Computed values

InGa3Se3S, Zn substituting for Ga (next to 1 In, 1 S and 2 Se) in a sheet, 1 in 12
functional: DFT-r2SCAN
remark: doubtful
E_vac − E_CBM: 5.49 eV

La2AsBi (R-3m, No. 166)
functional: DFT-PBEsol
Debye temperature from elastic constants: 222.7 K

ordered Hg0.2Zn0.8S0.6Te0.4 (Cm, No. 8), neutral Te_i defect, 30-atom cell, from the pure elements
functional: SevenNet-0 (machine-learned potential)
energy of formation: 1.99 eV

Rb8Na4Bi3As (Imm2, No. 44)
functional: DFT (LDA)
remark: doubtful: it includes the strain energy of another functional's geometry
Rb2NaBi–Rb2NaAs mixing energy (P63/mmc endmembers as reference): 6.904 meV/atom

Zr2ZnAl (I4/mmm), (100) surface, 8.6 Å film
functional: DFT-r2SCAN
theoretical band-gap energy: 0.00 eV

Cu3BiS4 (Pmn21, No. 31), Mo_Bi defect, 1 in 4
functional: DFT-HSE06
remark: doubtful: it includes the strain energy of another functional's geometry
energy of substitution: -1.57 eV

WMo2Si6 (Fmmm, No. 69)
functional: r²SCAN+SOC
atomic volume: 13.4 Å³ per atom

Cd3Zn2Se2Te3 (Imm2), (100) surface, 6.5 Å film
functional: HSE12s
theoretical smallest direct gap: 2.105 eV

Ba3CaGa3 (P63/mmc), neutral Ca vacancy, 42-atom cell, from the pure elements
functional: rev-vdW-DF2
remark: doubtful: it includes the strain energy of another functional's geometry
energy of formation: 0.64 eV

chalcopyrite ZnSiAs2, Nb_Zn defect, 25% Nb
functional: PBEsol+DMFT
maximum dynamically screened moment of a d shell in the paramagnetic state: 0.887 μB
largest instantaneous d-shell magnetic moment: 1.897 μB

LaTaO4 (Cmc21, No. 36), Cu_Ta defect, 1 in 4
functional: mBEEF
remark: doubtful: it includes the strain energy of another functional's geometry
energy of substitution: 12.05 eV

Mg3BN3 (P4/mmm, No. 123), Au_Mg defect (5-fold site), 1 in 24
functional: AM05
remark: doubtful
net spin magnetic moment per cell: 0.000 μB
maximum site-projected spin moment: 0.000 μB